Compound	Symmetry	System	Method	Remark	Result
c-BN	-	complex of a B-site vacancy and a C atom occupying a N lattice site, global-minimum configuration found for each charge state	HSE06	it may have changed its form; not checked against measurements	(0/-1) transition level above the valence band maximum under -2% biaxial (001) in-plane strain, for the lowest-energy orientation 1.873 eV
diamond cubic Si	Fd-3m	Ni on Si's site, in its lowest form at each charge	HSE06	the spin is unsure; a charge isn't stable at this strain	(+1/0) transition level above the valence band maximum under -2% biaxial (001) in-plane strain, for the lowest-energy orientation -0.178 eV; (+1/0) transition level above the valence band maximum under +2% biaxial (001) in-plane strain, for the lowest-energy orientation -0.097 eV; (+1/0) charge transition level above the VBM at -1% strain under uniaxial stress along [110], most favorable defect orientation -0.011 eV
zinc-blende SiGe	-	Ag atom occupying a Si lattice site, chemically ordered alloy, most stable configuration at every charge state	HSE06	the spin is unsure; a charge isn't stable at this strain; not checked against measurements	(+1/0) transition level above the valence band maximum under -2% biaxial (001) in-plane strain, for the lowest-energy orientation -0.053 eV; (+1/0) transition level above the valence band maximum under +2% biaxial (001) in-plane strain, for the lowest-energy orientation -0.003 eV
cubic C	Fd-3m, no. 227	complex of a lattice vacancy and a lattice vacancy, global-minimum configuration found for each charge state	HSE06	the spin is unsure; it may have changed its form	(-1/-2) transition level above the valence band maximum under -2% biaxial (001) in-plane strain, for the lowest-energy orientation 3.142 eV
zinc-blende GaP	-	complex of a Ga-site vacancy and an O atom occupying a P lattice site, global-minimum configuration found for each charge state	HSE06	it may have changed its form; not checked against measurements	(-1/-2) transition level above the valence band maximum under -2% biaxial (001) in-plane strain, for the lowest-energy orientation 0.824 eV
MgO	Fm-3m	Li on Mg's site, in its lowest form at each charge	HSE06	the supercell may bias an open shell's anisotropy; a charge isn't stable at this strain; not checked against measurements	(+1/0) transition level above the valence band maximum under -2% biaxial (001) in-plane strain, for the lowest-energy orientation -0.050 eV
3C-SiC	F-43m, no. 216	complex of a B atom occupying a Si lattice site and a B atom occupying a Si lattice site, global-minimum configuration found for each charge state	HSE06	it may have changed its form; a charge isn't stable at this strain; not checked against measurements	(0/-1) transition level above the valence band maximum under -2% biaxial (001) in-plane strain, for the lowest-energy orientation 1.113 eV
diamond-cubic Ge	Fd-3m	N on Ge's site next to interstitial H, in its lowest form at each charge	HSE06	unreliable, as a carrier is only weakly bound; it may have changed its form	(0/-1) transition level above the valence band maximum under -2% biaxial (001) in-plane strain, for the lowest-energy orientation 0.484 eV